{"formula": "rhombohedral AuSbSn2", "sg": "R-3m, no. 166", "xc": "MACE-MPA-0 (machine-learned potential)", "volume [Å³/atom]": 26.5}
{"formula": "cubic CoGa2Ru(110) surface", "sg": "Fm-3m, no. 225", "case": "4.1 Å thick", "xc": "HSE06", "calculated band gap [eV]": 0.00}